Formula & Space group & Case & Theory & Remark & Result \\
\hline
tetragonal AlNbNiRu & P4mm, #99 & - & AM05 & - & D(E) averaged from about 0.2 eV below to about 0.2 eV above E$_{F}$ 0.869 states/eV per atom; average band velocity magnitude at E$_{F}$ 3.300 10⁵ m/s \\
tetragonal Ga$_{5}$Rh$_{4}$Ru & P4/mmm, #123 & - & DFT (PBEsol) & - & elastic stiffness constant C$_{33}$ 337.9 GPa; elastic stiffness constant C$_{44}$ 88.48 GPa; Poisson's ratio (Voigt–Reuss–Hill average) 0.319; longitudinal acoustic velocity (polycrystalline average) 5.586 km/s; transverse sound velocity v$_{t}$ of the polycrystalline aggregate 2.881 km/s; elastic Debye temperature θ$_{D}$ 404.4 K \\
hexagonal C$_{2}$GaMo$_{4}$Zn & P-6m2, #187 & - & PET-MAD-S 1.6 (machine-learned potential) & - & E$_{f}$ -0.07 eV atom⁻¹ \\
orthorhombic AsGa$_{2}$In$_{2}$P$_{3}$ & Pmm2, #25 & - & DFT (PBEsol) & without LO-TO splitting & highest Γ-point phonon frequency 347 cm⁻¹ \\
tetragonal silver zinc tin sulfide & I-4, #82 & pressurized to 2 GPa & DFT (r2SCAN) & - & atomic volume 22.3 Å3/atom \\
cubic Cu$_{4}$MgSn & F-43m, #216 & (001) in-plane biaxial strain of +1% & r2SCAN+rVV10 & - & atomic volume 14.2 Å3/atom \\
tetragonal Cu$_{3}$Rh$_{2}$ & I4/mmm, #139 & - & WC & doubtful: it includes the strain energy of another functional's geometry & E$_{f}$ 0.13 eV atom⁻¹ \\
trigonal Cd$_{2}$MgS$_{6}$Zn$_{3}$ & P3m1, #156 & - & MACE-MPA-0 (machine-learned potential) & - & VRH shear modulus G 21.22 GPa; E$_{VRH}$ 56.80 GPa; elastic stiffness constant C$_{11}$ 93.00 GPa; elastic stiffness constant C$_{12}$ 41.05 GPa; elastic stiffness constant C$_{13}$ 37.02 GPa; elastic stiffness constant C$_{33}$ 111.5 GPa \\
hexagonal C$_{2}$PSiW$_{4}$ & P-6m2, #187 & - & DFT (PBEsol) & - & bulk elastic modulus 254 GPa \\
tetragonal Cu$_{2}$Sn & P4/nmm, #129 & - & DFT (PBEsol) & - & E$_{f}$ -0.02 eV atom⁻¹ \\
monoclinic Ba$_{2}$CaO$_{4}$Sr & P2/m, #10 & - & DFT (r2SCAN) & - & E$_{f}$ -2.86 eV atom⁻¹ \\
cubic AuIr$_{4}$Lu & F-43m, #216 & - & DFT (PBEsol) & - & bulk elastic modulus 242 GPa \\